Compound  Symmetry  Case  Method  Remark  Surface energy [J/m²]  expt.
beta-ruthenium tetraphosphide  No. 2  (001) facet, film 18.6 angstroms in thickness  MACE-MPA-0 (machine-learned potential)  -  1.24  -
PtNiAl2  P21  (100) surface, 4.7 Å film  r²SCAN  doubtful: it includes the strain energy of another functional's geometry  1.68  -
trigonal LiAg2  No. 164  (0001) facet, film 13.6 angstroms in thickness  PET-OMat-S (machine-learned potential)  -  0.53  -
CuPt-ordered InAlP2  R3m  (11-20) surface, 6.1 Å film  GGA-PBE  -  0.74  -
InAlS3  R3c  (11-20) surface, 9.5 Å film  PET-OMat-S (machine-learned potential)  -  0.29  -
β-silicon nitride  -  (0001) facet, film 5.8 angstroms in thickness  PET-OMAD-S+D3(BJ) (machine-learned potential)  -  3.12  Si3N4 (phase not stated): mean surface energy 1.8 J/m² (clean powder surface)
tetragonal Zr2CN  No. 123  (110) facet, film 11.6 angstroms in thickness  GGA-PBEsol  doubtful: it includes the strain energy of another functional's geometry  1.68  -
trigonal Sc2InAl3N6  No. 157  (10-10) facet, film 9.8 angstroms in thickness  GGA-PBEsol  -  1.51  -